Computed values

Formula  Space group  System  Method  Remark  Result
FePtPd6  P4/mmm  -  LDA  -  DOS within ~0.2 eV of E_F 1.226 states/eV per atom; near-E_F spin polarization -16.91 %; maximum site-projected spin moment 3.157 μB
Pt₆GeAl  P4/mmm, No. 123  under an applied pressure of 1.5 GPa  PBE  -  DOS within ~0.2 eV of E_F 0.472 states/eV per atom
ZrTiSiGe  Pmm2, No. 25  -  LDA  -  DOS within ~0.2 eV of E_F 0.513 states/eV per atom
GeBiInTe4  I-4m2  at 2 GPa  PBE  doubtful  DOS within ~0.2 eV of E_F 0.290 states/eV per atom